First-principles data

compound	space group	case	theory	average outward displacement of the defect's nearest neighbors [angstrom]	maximum change in position of a host atom [angstrom]
hexagonal ordered TiSi0.5Ge0.5	P-6m2, no. 187	neutral Ti vacancy defect, 36-atom supercell	DFT (PBEsol)	-0.196	0.251
monoclinic AlNbO4	C2/m, no. 12	neutral O vacancy defect (site 1 of 4), 36-atom supercell	DFT (PBE)	-0.019	0.146